Calculated properties

We ran r²SCAN ΔSCF on interstitial H next to interstitial H in zinc-blende ZnSe (F-43m) (charge 0, atom: Se with 4 Zn at 2.44 to 2.49 Å, 2.9 Å from the defect) (remark: such values missed their lab check, which had only other elements) and found that its Se 3d XPS chemical shift relative to the defect-free host is -0.07 eV, its initial-state contribution to the Se 3d core-level shift relative to the perfect crystal is -0.06 eV and its core-hole screening component of the selenium 3d XPS chemical shift vs. the defect-free crystal is -0.01 eV.
When Cd on In's site next to Se on P's site in zinc-blende InP (F-43m) (charge 0, atom: Se with 3 In at 2.68 Å and 1 Cd at 2.77 Å, part of the defect) is calculated with HSE06 ΔSCF on r²SCAN geometries (remark: such values missed their lab check, which had only other elements; one k-point can split like atoms by about 0.3 eV), the Se 3d XPS chemical shift vs. Se on the P site (q = +1) is -0.44 eV.